Calculated properties

compound, symmetry, case, method, remark, result
reaction Mo(C6H6)(CO)3* + O* → Mo(cyclo[CCHCHCHCHCH])(CO)3* + OH* on Mo(110) precovered with 9.1 O per nm², -, 1.75 nm² of surface per periodic cell, r2SCAN+rVV10//rev-vdW-DF2, "the same calculation in rev-vdW-DF2 missed its lab check on clean surfaces' barriers; the barrier may be far too high, as the path may not begin at the reactant's lowest pose", E_a relative to separately adsorbed reactants 3.01 eV
gaseous W(NMe2), -, name: (dimethylamido)tungsten, binary-encounter-Bethe (BEB) theory on G0W0 levels//ωB97X-D3(BJ), not checked against measurements, total EI cross section (8 eV) 0.954 Å²; total EI cross section (10 eV) 2.59 Å²; total EI cross section (12 eV) 4.17 Å²; total EI cross section (15 eV) 6.26 Å²; total EI cross section (20 eV) 9.57 Å²; total EI cross section (30 eV) 13.7 Å²
interstitial Y atom in hydrogenated amorphous carbon (a-C:H) containing 36 at.% H, -, "charge state +1, averaged over cells", r2SCAN+rVV10 on r2SCAN geometries, "not checked against measurements; the glass is a bond-switching model; may be too low, as a lower state was found; a lower path may be missing; an electronic state is unsure", barrier for 10 Å migration out of its deepest site 2.67 eV
LaCl2(CO) + Cl⁺ + 2e⁻ channel in the electron ionization of gas-phase LaCl3(CO), -, -, PBE0-D3(BJ)//ωB97X-D3(BJ), not checked against measurements, thermodynamic threshold energy at 0 K 17.68 eV
reaction Sc(N(CH3)2)3* → Sc(N(CH3)2)2* + N(CH3)2* on Al/Sc-terminated Al3Sc(111) precovered with 3.4 N(CH3)2 per nm², -, 2.03 nm² of surface per periodic cell, harmonic transition-state theory on RPBE//rev-vdW-DF2, "the layer rearranges into a higher form than its reference, and a lower one may exist; an adsorbed state may be short-lived; may be too fast, as any rise to the separated fragments isn't counted; the reactant is unbound in this method, so this means little", log₁₀ of the forward rate constant k_f (s⁻¹) at 200 °C 6.9; log₁₀ of the forward rate constant k_f (s⁻¹) at 300 °C 8.0; log₁₀ of the forward rate constant k_f (s⁻¹) at 400 °C 8.7
"amorphous mixed oxide of indium, gallium and zinc in the atomic proportions 4:1:1", -, "Ga atom (bonded to 5 O; 2.79 Å from the defect) at interstitial H (charge -1; as H on metal; nearest metals Zn at 1.6 Å, In at 1.9 Å, Ga at 2.8 Å, In at 2.9 Å and Ga at 3.0 Å)", r2SCAN meta-GGA, such values missed their lab check; a learned potential made the glass; usually not the lowest form at this charge; includes a lasting rearrangement of the glass, NQCC C_Q for Ga-71 -16.0 MHz; η (EFG) 0.14
"amorphous mixed oxide of indium, gallium and zinc in the atomic proportions 2:1:2", -, "In atom (with a share of the trapped electrons; neighbours O at 2.17, 2.20 and 2.42 Å; nearest metal Ga at 3.08 Å; 2.93 Å from the defect) at interstitial H (charge -1; as a hydroxyl; nearest metals In at 2.6 Å, In at 2.6 Å, Zn at 2.8 Å, In at 2.9 Å and Zn at 3.1 Å)", r2SCAN meta-GGA, "a learned potential made the glass; it may ionize in a larger cell; metals trap two of the electrons, and in HSE06 such forms are almost never as stable as charge +1", sphere-projected s population difference for the same atom (defective minus defect-free) 0.26
Ni2Si thermal ALD (Ni(CO)4 → Si3H8) on Ni-terminated delta-Ni2Si(100) (b < a < c), -, "doses: 10 Pa for 2 s then 100 Pa for 10 s, with 5 s purges", a mean-field microkinetic model on rev-vdW-DF2 (worse than guessing on published processes), "this model missed its lab check; growth from the precursor alone may be false; the model has no sink for the precursor's carbon, so any that stays limits growth; saturation is unsure, as dense layers rebuild the surface; unlimited, CVD-like growth from an endless supply of gas, off the film's composition, with solid C favoured", net growth per cycle of nickel at a deposition temperature of 200 °C 51000 atoms/nm²; net growth per cycle of silicon at a deposition temperature of 200 °C 100000 atoms/nm²
gaseous SiF2(NEtMe), -, name: (ethylmethylamido)difluorosilicon, binary-encounter-Bethe (BEB) theory on Hartree-Fock orbitals with an ωB97M-V threshold, this method missed its lab check, peak electron-impact total ionization cross section (TICS) 13.8 Å²
ScAl, Pm-3m, "Fe migration by the vacancy mechanism, on Al's site, paired with a vacancy of Al", RPBE on r2SCAN geometries, not checked against measurements, solute–vacancy binding energy (positive = attractive) 0.05 eV
amorphous InGaO_x (In/Ga = 1/2), -, "O atom (bonded to 3 In; 3.52 Å from the defect) at interstitial H (charge -1; as a hydroxyl; nearest metals Ga at 2.5 Å, In at 2.6 Å, Ga at 2.8 Å, In at 2.9 Å and Ga at 2.9 Å)", r2SCAN meta-GGA, "such values missed their lab check; a learned potential made the glass; metals trap two of the electrons, and in HSE06 such forms are almost never as stable as charge +1; includes a lasting rearrangement of the glass; the sign means little, as η is near 1", C_Q(¹⁷O) 4.83 MHz; η (EFG) 0.92
hydrogen interstitial defect in amorphous In-Sn-Zn oxide of metal composition In:Sn:Zn = 1:1:1, -, "averaged over O sites coordinated by 1 In, 1 Sn and 1 Zn", r2SCAN meta-GGA, a learned potential made the glass; not checked against measurements, site energy relative to the O-site mean in charge state +1 -0.23 eV